Computed values

Compound; Space group; System; Theory; Remark; E_surf [J/m2]; expt.
Ga4PAs3(010); Cm; 8.0 Å thick film; MS2; doubtful: it includes the strain energy of another functional's geometry; 0.7; -
V2CN(110); P4/mmm; 6.2 Å thick film; PBEsol; doubtful: it includes the strain energy of another functional's geometry; 1.5; -
zinc-blende indium(III) phosphide(110); F-43m; 10.4 Å thick film; PBEsol; -; 0.7; surface energy 0.86 J/m² ((110) face, fracture surface energy)
InGa2P3(100); I-4m2; 7.9 Å thick film; PBEsol; -; 0.8; -